With GGA-PBE, we obtain for monoclinic HfAl4NbC6 (C2/m) an electronic DOS in a window of about ±0.4 eV centered on the Fermi energy of 0.496 states/eV per atom and an energy relative to the composition-weighted average of Hf5NbC6 and Al5NbC6 in their C2/m forms of 78.04 meV atom⁻¹.
Calculations on a neutral interstitial O atom in rock-salt vanadium carbide (Fm-3m) (calculated in a cell of 32 atoms) with RPBE+U yield an electronic DOS in a window of about ±0.4 eV centered on the Fermi energy of 0.461 states/eV per atom.
Experimentally, Au (Fm-3m) has a plasma energy of 9 eV (approximate, Drude plasma energy). With WC, we obtain for cubic gold (Fm-3m) an electronic DOS in a window of about ±0.4 eV centered on the Fermi energy of 0.311 states/eV per atom, a free-carrier plasma energy averaged over all directions of 9.016 eV and a product of resistivity and electron mean free path, averaged over directions of 8.437 10⁻¹⁶ Ω m².
With GGA-PBEsol, we obtain for a F-on-N substitution (next to 3 Hf and 3 Zr) in trigonal HfZr2N3 (P-3m1) (substitution level 1/12) an electronic DOS in a window of about ±0.4 eV centered on the Fermi energy of 0.337 states/eV per atom.